DFT results

Ca3Ce3La7N13 [Cm]; DFT-r2SCAN; calculated band gap 0.86 eV
BiInSn [I41md]; r2SCAN+rVV10; shear modulus 19 GPa; Young's modulus 50 GPa
AsCaLiO4 [P31c]; DFT-r2SCAN; largest longitudinal piezoelectric stress coefficient 0.41 C/m²; largest longitudinal piezoelectric strain coefficient 6.3 pC/N; largest longitudinal piezoelectric voltage coefficient 65.6 mV m/N; largest piezoelectric shear coefficient 12.4 pC/N; hydrostatic piezoelectric coefficient 1.3 pC/N; largest coupling of a longitudinal thickness vibration 1.7 %
O3SbY [Pnma]; r2SCAN+rVV10; energy of formation -2.62 eV/atom